compound	symmetry	system	theory	result
Cr2GaN MAX phase	-	-	r²SCAN	heat of formation -0.46 eV per atom
VSe5	Cmcm	-	r2SCAN+rVV10	ρ_calc 5.17 g/cm³; energy relative to competing phases 15 meV atom⁻¹; E_coh per atom 3.49 eV per atom; DOS at the Fermi level 0.02 per eV per atom
LaPt2Ga4	I4/mmm	-	r2SCAN+rVV10	G-modulus 25 GPa; Young's modulus of elasticity 70 GPa
WMn4Sn4	C2/m	-	r²SCAN	bulk elastic modulus 70 GPa
ZrTi3Ru4	Im-3m	-	r2SCAN, with faces that a learned potential relaxed and DFT didn't	nanoparticle formation energy ΔEf at a size of 5 nm, using slab models relaxed only with a machine-learned interatomic potential -0.408 eV per atom
(NH4)4KMgZn6In2F21	C2	-	HSE	calculated E_gap 4.70 eV
Mg7Cd8SnSi16P32	P2	-	r2SCANh	volume per atom 21.0 Å³ per atom
LaAlS3	Pna2_1	-	HSE	calculated E_gap 3.42 eV
Ruddlesden–Popper Sr2FeO3F	-	-	r2SCAN+U	largest atomic magnetic moment 3.78 μB; magnetisation μ0M 0.00 T; FM stabilisation energy against the most favourable competing order -214 meV per magnetic atom
NiIn3	Pnma	-	r²SCAN	bulk elastic modulus 77 GPa
Sc2SiAs	Cmcm	-	r²SCAN	heat of formation -1.20 eV per atom
Mg3Al4As6S8Br2	P-3m1	P on S's site	the study of a defect (r2SCAN+rVV10, against HSE06's band edges)	E_form (mid-gap Fermi level, growth conditions favoring the defect) 0.42 eV